HBr adsorption on the pristine TiN(111) slab with Ti termination, coverage 1.08 per nm², intact / RPBE (remark: the same calculation in r2SCAN+rVV10 missed its lab check; the slab's magnetism is unchecked; at best metastable, as a reacted form is lower in r2SCAN+rVV10) / electronic adsorption energy ΔE_ads, exothermic negative: -0.10 eV
thiophene adsorbed on fluorinated α-Al2O3(0001), with 15.3 bridging F per nm², coverage 0.73 per nm², intact / RPBE-D3//r2SCAN+rVV10 (remark: not checked against measurements) / electronic adsorption energy ΔE_ads, exothermic negative: -0.33 eV
AlCl3 adsorbed on the Pt(111)(2×2)-O surface with O in fcc hollows at 1/4 ML, coverage 0.94 per nm², intact / vdW-DF2 (remark: not checked against measurements; counts from the monomer, though the vapour can be largely dimers) / electronic adsorption energy ΔE_ads, exothermic negative: -1.56 eV
hexafluorobutadiene adsorbed on dried amorphous SiO2, with strained, exposed Si and 1.4 free OH per nm², coverage 0.69 per nm², intact / RPBE-D3//r2SCAN+rVV10 (remark: the same calculation in r2SCAN+rVV10 missed its lab check; one small patch, and a learned potential made the glass; the surface is metastable, as it has a lower form; at best metastable, as a reacted form is lower in r2SCAN+rVV10) / electronic adsorption energy ΔE_ads, exothermic negative: -0.23 eV
HNMe2 adsorbed on β-Si3N4(0001) with 6.0 OH and 6.0 NH per nm², coverage 0.67 per nm², intact / r2SCAN+rVV10 (remark: not checked against measurements; the surface is metastable, as it has a lower form) / electronic adsorption energy ΔE_ads, exothermic negative: -0.85 eV
Hf(OMe)4 adsorbed on amorphous HfO2 with 6.7 OH per nm², coverage 0.84 per nm², intact / ωB97M-V//r2SCAN+rVV10 (remark: not checked against measurements; one small patch, and a learned potential made the glass; counts from the monomer, though the vapour can be largely dimers) / electronic adsorption energy ΔE_ads, exothermic negative: -3.63 eV
AlMe3/Si(110):H with one H on every top Si atom, coverage 0.80 per nm², intact / RPA@PBEsol//r2SCAN+rVV10 (remark: not checked against measurements; counts from the monomer, though the vapour can be largely dimers) / electronic adsorption energy ΔE_ads, exothermic negative: -0.31 eV
GeH4 adsorbed on bare monoclinic ZrO2(-111), coverage 0.75 per nm², intact / ωB97M-V//r2SCAN+rVV10 (remark: not checked against measurements) / electronic adsorption energy ΔE_ads, exothermic negative: -0.49 eV
Pt(MeCp)Me3 adsorbed on bare Ge(100), with buckled dimers (p(2×2)), coverage 0.78 per nm², intact / RPBE-D3//r2SCAN+rVV10 (remark: the same calculation in r2SCAN+rVV10 missed its lab check; partly dissociated, with a bond stretched by over 18%; at best metastable, as a reacted form is lower in r2SCAN+rVV10) / electronic adsorption energy ΔE_ads, exothermic negative: -1.26 eV
HfCl4 on H-precovered Co(0001) at one monolayer, H in fcc hollows, coverage 1.19 per nm², intact / vdW-DF2 (remark: not checked against measurements) / electronic adsorption energy ΔE_ads, exothermic negative: -0.42 eV
adsorbed MoO2F on Mo(110) / r2SCAN+rVV10//rev-vdW-DF2 (remark: the same calculation in rev-vdW-DF2 missed its lab check) / adsorbate binding energy (negative = attractive): -5.70 eV / formation energy taking Mo(s), HF(g), H2O(g) and H2(g) as the reference states: -3.66 eV
SiH2(NHtBu)2 adsorbed on Si0.5Ge0.5(100)-(2×1), with one Cl on each dimer atom, coverage 0.41 per nm², intact / HSE06-D3//r2SCAN+rVV10 (remark: not checked against measurements; one random arrangement of the alloy) / electronic adsorption energy ΔE_ads, exothermic negative: -0.55 eV
AlHI2 adsorbed on Al-terminated Al3Ti(110) / RPBE//rev-vdW-DF2 (remark: the same calculation in rev-vdW-DF2 missed its lab check) / adsorbate binding energy (negative = attractive): -1.52 eV / formation energy, ΔE_form, using solid Al, HI gas and H2 gas as references: -2.96 eV
AlMe2Cl adsorbed on hydroxylated wurtzite ZnO(10-10), with 3.0 terminal OH, 3.0 bridging OH and 3.0 H2O per nm², coverage 0.75 per nm², intact / rev-vdW-DF2//r2SCAN+rVV10 (remark: not checked against measurements; counts from the monomer, though the vapour can be largely dimers; a bond of the surface opens) / electronic adsorption energy ΔE_ads, exothermic negative: -1.76 eV
adsorbed CH2CHCHCO on Ru(0001) / rev-vdW-DF2 (remark: this method missed its lab check) / adsorbate binding energy (negative = attractive): -3.33 eV / formation energy referenced to gas-phase CH4, H2O and H2: 3.09 eV
cyclo[CH2CH2CH2CH2CH2] on Si-terminated C54 TiSi2(111) / optB88-vdW//rev-vdW-DF2 (remark: the same calculation in rev-vdW-DF2 missed its lab check) / adsorbate binding energy (negative = attractive): -0.50 eV / E_f (vs. CH4(g), H2(g)): 2.98 eV
HCN adsorbed on Sc/Si-terminated ScSi(010) (axes c < a < b) / RPBE//rev-vdW-DF2 (remark: the same calculation in rev-vdW-DF2 missed its lab check) / adsorbate binding energy (negative = attractive): -1.28 eV / formation energy referenced to gas-phase CH4, NH3 and H2: 1.92 eV
TaF5 adsorbate on a clean NiSi(010) substrate, space group Pnma (No. 62, standard setting), b shortest, coverage 0.89 per nm², intact / r2SCAN+rVV10 (remark: not checked against measurements; partly dissociated, with a bond stretched by over 18%; the thin slab distorts; counts from the monomer, though the vapour can be largely dimers; at best metastable, as a reacted form is lower in r2SCAN+rVV10) / electronic adsorption energy ΔE_ads, exothermic negative: -1.59 eV
butanal adsorbed on amorphous Si2N2O with 1.7 NH2, 3.4 OH and 3.4 NH per nm², coverage 0.85 per nm², intact / rev-vdW-DF2//r2SCAN+rVV10 (remark: not checked against measurements; one small patch, and a learned potential made the glass; the surface is metastable, as it has a lower form) / electronic adsorption energy ΔE_ads, exothermic negative: -1.21 eV
NiCp(NO) adsorbed on Al/Ni-terminated NiAl(110) / rev-vdW-DF2 (remark: this method missed its lab check) / adsorbate binding energy (negative = attractive): -2.10 eV / formation energy (reference states: Ni(s), CH4(g), NH3(g), H2O(g), H2(g)): 7.09 eV
H2 adsorbed on hydroxylated β-Ga2O3(010) with 5.8 terminal OH and 5.8 bridging OH per nm², coverage 0.73 per nm², intact / ωB97M-V//r2SCAN+rVV10 (remark: not checked against measurements) / electronic adsorption energy ΔE_ads, exothermic negative: -0.13 eV
CO adsorbed on Rh(211) / rev-vdW-DF2 (remark: this method missed its lab check) / adsorbate binding energy (negative = attractive): -2.17 eV / formation energy referenced to gas-phase CH4, H2O and H2: 0.58 eV
SiMe2Cl2 adsorbed on bare anatase TiO2(101), coverage 0.86 per nm², intact / RPBE-D3//r2SCAN+rVV10 (remark: not checked against measurements; at best metastable, as a reacted form is lower in r2SCAN+rVV10) / electronic adsorption energy ΔE_ads, exothermic negative: -0.66 eV
1,4-di-tert-butyl-1,4-diazabutadiene adsorbed on bare Cu(111), coverage 0.67 per nm², intact / vdW-DF2 (remark: the same calculation in r2SCAN+rVV10 missed its lab check) / electronic adsorption energy ΔE_ads, exothermic negative: 0.33 eV